PBEsol+U gives the cesium neptunium bromide Cs2NpBr6 [Fm-3m, #225] (remark: not the ground state) a magnetization M of 0.33 μ_B/atom.
LDA gives the Rh-Co compound Rh3Co2 [Cmmm, #65] a magnetization M of 0.78 μ_B/atom.